Calculated properties

[LDA] rhombohedral SnPbSe₂ (No. 160): minimum optical phonon frequency ω_min at the Γ point (imaginary modes negative) = 52.47 cm^-1
[PBEsol] monoclinic Li₃BrICl (No. 9): minimum optical phonon frequency ω_min at the Γ point (imaginary modes negative) = 34.11 cm^-1, average high-frequency dielectric constant = 2.969, long-wavelength refractive index n∞ averaged over polarisation directions = 1.723
[SevenNet-l3i5 (machine-learned potential)] tetragonal ZnRuBa₂N (No. 123) (remark: doubtful: it relaxed to a cell whose proportions differ from the given one's by over 8%): minimum optical phonon frequency ω_min at the Γ point (imaginary modes negative) = -475.2 cm^-1
[GAM] SrCa4Mg (P4/mmm): minimum optical phonon frequency ω_min at the Γ point (imaginary modes negative) = 59.82 cm^-1
[r²SCAN] trigonal BiIn₄ (No. 164): minimum optical phonon frequency ω_min at the Γ point (imaginary modes negative) = 15.10 cm^-1
[MACE-MPA-0 (machine-learned potential)] trigonal W₇Ta₂ (No. 164): minimum optical phonon frequency ω_min at the Γ point (imaginary modes negative) = 109.2 cm^-1
[SOGGA] rhombohedral LaKS₂ (No. 166), +1.5% uniaxial strain along [1-100]: minimum optical phonon frequency ω_min at the Γ point (imaginary modes negative) = 94.99 cm^-1
[PBEsol] cubic Al₆GaBN₈ (No. 216), at 6 GPa: minimum optical phonon frequency ω_min at the Γ point (imaginary modes negative) = 180.2 cm^-1, directionally averaged lattice thermal conductivity κL at room temperature = 58.63 W/(m·K), isotopically pure lattice thermal conductivity κ_pure at room temperature, averaged over x, y and z = 60.62 W/(m·K)
[PET-OMat-S (machine-learned potential)] tetragonal Tl₂HSBr (No. 99), on the lattice of Tl2HSI: minimum optical phonon frequency ω_min at the Γ point (imaginary modes negative) = 15.62 cm^-1
[PBEsol] orthorhombic ZnNa₂SiS₂Se₂ (No. 42), +2.4% biaxial strain in the (010) plane: minimum optical phonon frequency ω_min at the Γ point (imaginary modes negative) = 63.01 cm^-1, average high-frequency dielectric constant = 4.784, long-wavelength refractive index n∞ averaged over polarisation directions = 2.187
[r²SCAN] orthorhombic Pd₄Ge (No. 65): minimum optical phonon frequency ω_min at the Γ point (imaginary modes negative) = 99.36 cm^-1
[PET-OMAD-S (machine-learned potential)] trigonal SnBa₂S₃ (No. 164): minimum optical phonon frequency ω_min at the Γ point (imaginary modes negative) = 22.55 cm^-1
[CHGNet 0.3.0 (machine-learned potential)] orthorhombic MoCr₂Nb₂Ta (No. 65), +2.4% biaxial strain in the (010) plane, other dimensions held: minimum optical phonon frequency ω_min at the Γ point (imaginary modes negative) = 40.92 cm^-1
[HSE06] MgO2 (Pa-3), +3% uniaxial strain along [001]: minimum optical phonon frequency ω_min at the Γ point (imaginary modes negative) = 220.8 cm^-1
[HSE06+D3(BJ)] rhombohedral NbS₂ (No. 166), -1% biaxial strain in the (0001) plane: minimum optical phonon frequency ω_min at the Γ point (imaginary modes negative) = 242.5 cm^-1
[MACE-MPA-0 (machine-learned potential)] monoclinic AuAgSr₂O₄ (No. 12): minimum optical phonon frequency ω_min at the Γ point (imaginary modes negative) = 63.15 cm^-1
[PBEsol] monoclinic Zn₂CaRbKSe₄ (No. 8): minimum optical phonon frequency ω_min at the Γ point (imaginary modes negative) = 57.83 cm^-1, average high-frequency dielectric constant = 5.221, long-wavelength refractive index n∞ averaged over polarisation directions = 2.285
[PBEsol] TiSn (P63/mmc): minimum optical phonon frequency ω_min at the Γ point (imaginary modes negative) = 118.8 cm^-1
[BLYP] tetragonal MnRb₂Cl₄Br₂ (No. 139): minimum optical phonon frequency ω_min at the Γ point (imaginary modes negative) = 31.59 cm^-1
[MACE-MPA-0 (machine-learned potential)] tetragonal Zn₂Ag₄Ca (No. 139): minimum optical phonon frequency ω_min at the Γ point (imaginary modes negative) = 44.93 cm^-1
[PET-OMAD-S (machine-learned potential)] rhombohedral Ta₄V (No. 166): minimum optical phonon frequency ω_min at the Γ point (imaginary modes negative) = 91.38 cm^-1
[HSE06] La2AsTe (R-3m), +0.5% biaxial strain in the (11-20) plane: minimum optical phonon frequency ω_min at the Γ point (imaginary modes negative) = 96.77 cm^-1
[HSEsol] orthorhombic Sn₃Co₂Mn (No. 65) (remark: doubtful: it relaxed to a cell whose proportions differ from the given one's by over 8%): minimum optical phonon frequency ω_min at the Γ point (imaginary modes negative) = 72.98 cm^-1
[PBEsol] orthorhombic In₂Ba (No. 74), -0.75% biaxial strain in the (001) plane: minimum optical phonon frequency ω_min at the Γ point (imaginary modes negative) = 60.08 cm^-1
[PET-MAD-S 1.6 (machine-learned potential)] orthorhombic VTi₂Ge₆ (No. 21): minimum optical phonon frequency ω_min at the Γ point (imaginary modes negative) = 107.0 cm^-1
[HSE12s] tetragonal Zn₃YMg₂ (No. 123): minimum optical phonon frequency ω_min at the Γ point (imaginary modes negative) = 88.99 cm^-1
[LDA] ZrAuZn2 (P4/mmm): minimum optical phonon frequency ω_min at the Γ point (imaginary modes negative) = 87.88 cm^-1
[PET-OMat-S (machine-learned potential)] Ti3Mo2Pt (P4/mmm), at 2 GPa: minimum optical phonon frequency ω_min at the Γ point (imaginary modes negative) = 61.63 cm^-1
[PBEsol] tetragonal GeTa₂C₂Sn (No. 119): minimum optical phonon frequency ω_min at the Γ point (imaginary modes negative) = -64.90 cm^-1
[LDA] half-Heusler ZnNaSb: minimum optical phonon frequency ω_min at the Γ point (imaginary modes negative) = 159.9 cm^-1
[PET-OMat-S (machine-learned potential)] orthorhombic AlWNb (No. 63): minimum optical phonon frequency ω_min at the Γ point (imaginary modes negative) = 78.26 cm^-1
[PBEsol] W2Ru3Al3 (Amm2): minimum optical phonon frequency ω_min at the Γ point (imaginary modes negative) = 68.65 cm^-1